{"compound": "one added water molecule (whole or as two hydroxyls) in amorphous Ga-Zn oxide (Ga:Zn = 1:1)", "system": "at a site beside a void where it rests at charge 0 as two hydroxyls, with O bonded to Zn at 2.01 Å, Zn at 2.04 Å, Zn at 2.07 Å, and O bonded to Zn at 1.95 Å, Zn at 1.97 Å, Zn at 2.15 Å", "method": "DFT-r2SCAN", "remark": "a learned potential made the glass; not checked against measurements, and a related check on crystals missed; one site in one model; includes a lasting rearrangement of the glass", "energy change on splitting the molecule into two hydroxyl groups [eV]": -0.79}